Simulation summary

Calculations on FeCo2Pt5 (Cmmm) with HISS yield a magnetic moment of 1.24 μB per atom.

Calculations on Nb₄Al₃ (#191) with DFT (PBEsol) yield a density of states within about 0.2 eV of the Fermi level of 0.948 states/eV per atom.

With HSE06+BSE, we obtain for MgPb₃Se₂Te₂ (#35) a median energy of the optical transitions of 2.657 eV.

Calculations on Ni₂AuCuSn₄ (#149) with r2SCAN+rVV10 yield a formation energy of -0.17 eV per atom.

With v2-sregTM, we obtain for Mn₂SnPb₃ (#42) a magnetic moment of 0.97 μB per atom.

Calculations on MnAl6 (Cmcm) (-1.6% uniaxial strain along [010]) with r2SCAN-L yield a density of states within about 0.4 eV of the Fermi level of 0.322 states/eV per atom.

Calculations on CoCu3Ni3 (Imm2) with HSE06 hybrid DFT yield a magnetic moment of 0.61 μB per atom.

With DFT-LDA, we obtain for TiNbCo₃Al₃ (#25) (remark: doubtful: it includes the strain energy of another functional's geometry) a formation energy of -0.23 eV per atom.

Calculations on Mo₂GaC (#187) (shear strain of +0.75% between the [11̄00] and [112̄0] directions) with DFT (PBEsol) (remark: doubtful: the average over energy may be far from the value at the Fermi level itself, and can even change the other way) yield a density of states within about 0.2 eV of the Fermi level of 0.561 states/eV per atom.

With DFT (PBEsol), we obtain for AlYZn₂ (#225) (remark: without LO-TO splitting) a highest zone-center phonon of 205 cm⁻¹.

Calculations on CGa4Cl6O (R3m) (at 1 GPa) with r2SCAN+D4 yield a volume of 23.9 Å³ per atom.

Calculations on Y₅Zr₃N₈ (#166) with MS1 (remark: doubtful: it includes the strain energy of another functional's geometry) yield a formation energy of -1.81 eV per atom.

With DFT (PBEsol), we obtain for LiScTaCoCu₂Al₃ (#6) (-0.8% isotropic strain within the (001) plane) a density of states within about 0.2 eV of the Fermi level of 0.707 states/eV per atom, an energy relative to the unstrained cell of 0.884 meV/atom and a mean in-plane stress, positive in tension of -1.237 GPa.

Calculations on ordered AlSe₀.₅S₀.₅ (#10) with HSE06 hybrid DFT yield a theoretical band gap of 2.42 eV.

Calculations on Ge4SiC (P3m1) (-3% biaxial strain in the (0001) plane, other dimensions held) with GFN1-xTB (tight binding) yield a density of states within about 0.2 eV of the Fermi level of 0.145 states/eV per atom, an energy relative to the unstrained cell of 20.31 meV/atom and a mean in-plane stress, positive in tension of -6.198 GPa.

With DFT-LDA, we obtain for GeSi₄C (#156) a theoretical band gap of 0.00 eV.